crystal & space group & theory & permittivity at 633 nm (ε1) & permittivity at 633 nm (ε2) \\
\hline
HfTiIr & Imma & DFT (r2SCAN) & 0.29 & 26 \\
NiCuSi & P2$_{1}$/m & DFT (r2SCAN) & -9.0 & 15 \\
La$_{2}$Rh$_{3}$PdSn$_{4}$ & P-4m2 & DFT (r2SCAN) & -0.71 & 12 \\
RbAg$_{2}$Br$_{6}$ & C2/m & r2SCAN+rVV10 & 1.6 & 1.7 \\
ordered Zr$_{0.25}$Ti$_{0.75}$Au & P4mm & DFT (r2SCAN) & 3.2 & 26 \\
Hf$_{3}$NbRu$_{2}$ & P4/mmm & DFT (r2SCAN) & -0.20 & 25 \\
Cs$_{3}$In$_{2}$I$_{5}$Br$_{2}$ & I4/mmm & r2SCAN+rVV10 & 3.1 & 0.13 \\
Rh$_{2}$ZrGe & Cmcm & DFT (r2SCAN) & 5.7 & 20 \\
Hf$_{6}$WBi$_{2}$ & P-62m & DFT (r2SCAN) & 2.4 & 21 \\
Ba$_{2}$In$_{4}$Sn$_{3}$Ge & P-4m2 & DFT (r2SCAN) & 4.5 & 25 \\
LaPdAuSn2 & P21/m & DFT (r2SCAN) & -2.3 & 18 \\
Y$_{7}$Sn$_{3}$C$_{2}$ & I4/mmm & DFT (r2SCAN) & 7.8 & 17 \\
V$_{6}$IrGa & Pm-3 & DFT (r2SCAN) & -4.8 & 32 \\
La$_{2}$AgAu$_{3}$Ge$_{4}$ & P-4m2 & DFT (r2SCAN) & 1.4 & 21 \\
Sc$_{4}$Sn$_{3}$ & I-43d & DFT (r2SCAN) & 0.20 & 20 \\
Pt$_{3}$Ga & I4/mcm & DFT (r2SCAN) & 11 & 35 \\
Ti$_{2}$AuSn & I4/mmm & DFT (r2SCAN) & 3.4 & 22 \\
Nb$_{14}$WPt & Cmmm & DFT (r2SCAN) & -8.4 & 25 \\
Hf5C4N & Immm & DFT (r2SCAN) & 6.6 & 10 \\
BaAu2Al & Pnma & DFT (r2SCAN) & -5.5 & 14 \\
Ti2NbIr5 & Pbam & DFT (r2SCAN) & 8.3 & 31 \\
Ba$_{2}$ZnAl$_{4}$Ge$_{3}$ & P-4m2 & DFT (r2SCAN) & 0.36 & 23 \\
Y$_{2}$PtAl$_{6}$ & P-3m1 & DFT (r2SCAN) & -1.5 & 24 \\
Sc$_{2}$MgHf$_{2}$ & P-3m1 & DFT (r2SCAN) & -0.96 & 21 \\
ScZr$_{4}$Se$_{8}$ & R-3m & DFT (r2SCAN) & 9.7 & 6.2 \\
CuGaAl2 & P4/mmm & DFT (r2SCAN) & -39 & 33 \\
MgZr$_{2}$Al$_{3}$ & R-3m & DFT (r2SCAN) & 2.2 & 26 \\
BaIr$_{2}$Sn$_{2}$ & I4/mmm & DFT (r2SCAN) & 2.6 & 16 \\
Y$_{3}$Rh$_{2}$Ir & P4/mmm & DFT (r2SCAN) & -6.5 & 9.5 \\
Hf$_{2}$RhAu & P4/mmm & DFT (r2SCAN) & -8.3 & 8.1 \\
Y5GeSe4 & Immm & DFT (r2SCAN) & 2.6 & 4.4 \\
HfZr$_{5}$Al$_{3}$ & P6$_{3}$/mcm & DFT (r2SCAN) & 7.4 & 20 \\